* HfO2 (Pca21, orthorhombic), Y_Hf-Y_Hf pair, charge -1, spin 1/2, about C1 symmetry, nucleus: Y with 7 O at 2.19 to 2.33 Å, part of the defect, 3.86 Å from the atom with the most spin: r²SCAN on HSE06 geometries (remark: this charge is never the stable one; the electron may be partly the host's own) Voronoi atomic spin population ρ -0.001 electrons
* monoclinic ZrO2 (P21/c), C on O's site next to La on Zr's site, charge 0, spin 1/2, on the O site with 4 Zr at a mean 2.21 Å, about C1 symmetry, nucleus: Zr with 6 O at 2.03 to 2.22 Å and 1 C at 2.54 Å, 2.54 Å from the atom with the most spin: DD-PBE0 on HSE06 geometries (remark: the isotropic part is numerically unsure by about 3 MHz; the isotropic part lacks core polarization) isotropic ⁹¹Zr HFCC -48.0 MHz
* GaP, Ga_P center, charge -1, spin 1/2, about Cs symmetry, nucleus: P with 4 Ga at 2.36 to 2.37 Å, 3.9 Å from the atom with the most spin, mean of 2 alike: HSE06 (remark: the isotropic part lacks core polarization) isotropic component of the phosphorus-31 hyperfine tensor 63.8 MHz, b(³¹P) (A∥ = a + 2b) 18.5 MHz
* O-for-N substitution at the (11-20) 180° domain wall of wurtzite-structure GaN, armchair domain wall, defect charge +1, wall area per defect 114 Å², moving as a flat plane: r²SCAN on r²SCAN+rVV10 geometries (remark: not checked against measurements) intrinsic domain-wall motion barrier (no defect) for the same wall area 2.256 eV
* zircon-type HfSiO4, V_O-V_O pair, charge -2, atom: Si with 3 O at 1.71 to 1.73 Å, 1.3 Å from the defect: r²SCAN (remark: the vacancy's electrons may be shared out unevenly) ground-state Bader charge of Si 1.67 e, change in Si Bader charge relative to the perfect crystal -1.52 e
* gas-phase dissociative electron attachment e⁻ + Hf(OMe)4(py) → Hf(OMe)3(py) + OCH3⁻, py: pyridine: B2GP-PLYP-D3(BJ)//ωB97X-D3(BJ) (remark: not checked against measurements) thermochemical threshold at 0 K 3.01 eV
* (101) surface of α-cristobalite SiO2 with a single-silanol density of 4.9 nm⁻², Hf atom (in a molecule with no bond to the surface; bonded to 12 C) of intact adsorbed HfCp2Me2, surface coverage 0.61 nm⁻²: HSE06 ΔSCF on r²SCAN+rVV10 geometries (remark: its lab check passed, but had no case like this; its calibration, in a metal, may not carry over; less sure for a transition metal in a compound) Hf 4f7/2 core ionization energy (relative to the vacuum level of the surface with no adsorbate, calibrated using one experimental peak) 20.56 eV
* aqueous-phase scission of the tungsten–oxygen bond in WO2(OH)-OWO2OH (a molecular model for WO3) by the OH⁻ ion, 1 extra explicit H2O, 1 M etchant, hydrolysis: LC-ωPBE-D3(BJ)/SMD//B3LYP-D4 (remark: this method missed its lab check; the change with temperature is unreliable; the metal has fewer neighbors than in many solids, so may react far more easily than its film; the metal may hold too few waters; with so few waters the barrier may be far off; ωB97M-V's barriers on metals are below measured ones; forms with a further bridge, which can be much lower, were left out) decadic logarithm of the Eyring–Polanyi rate per bond in s⁻¹ at 80 °C with etchant at 1 mol dm⁻³ 8.4
* amorphous In-Zn oxide (In:Zn = 5:1), O atom (bonded to 3 In; 3.37 Å from the defect) at interstitial H (charge -1; as a hydroxyl; nearest metals Zn at 2.4 Å, In at 2.6 Å, In at 2.6 Å, In at 2.7 Å and In at 2.9 Å): HSE06 on r²SCAN geometries (remark: such values missed their lab check; a learned potential made the glass; metals trap two of the electrons, and in HSE06 such forms are almost never as stable as charge +1; includes a lasting rearrangement of the glass) ¹⁷O quadrupolar coupling constant C_Q 3.78 MHz
* otherwise bare Si(001)-2×1, band of the bend of CH bonded to three Si (2 modes per cell) at the reacting site before the step Cl* + H* → HCl(g) (at the two atoms of one dimer (Si-Cl and C-H)), slab model with a cell area of 2.4 nm²: GGA-PBEsol ω_harm (intensity-weighted mean) 912 1/cm
* (0001) face of beta-Si3N4 bearing 6.0 OH and 6.0 NH species per square nanometre, W atom (bonded to 6 F, and to O of the surface) of intact adsorbed WF6, surface coverage 0.67 nm⁻²: r²SCAN+rVV10 (remark: the surface is metastable, as it has a lower form; a bond of the surface opens) smallest bond length d(W–F) 1.84 Å, distance from W to its farthest bonded F neighbor 2.03 Å, tungsten–oxygen bond distance to the surface 1.96 Å, height above the topmost non-hydrogen atom of the adsorbate-free surface 1.8 Å
* vacancy-compensated Na-doped wurtzite ZnO (Na on 8.33% of cation sites, vacancies on 4.17% of O sites), relaxed lattice parameters and positions (zero stress), one Zn44Na4O46 SQS, no configurational averaging: r²SCAN+rVV10 (remark: not checked against measurements) stiffened longitudinal acoustic velocity along c 6.01 km/s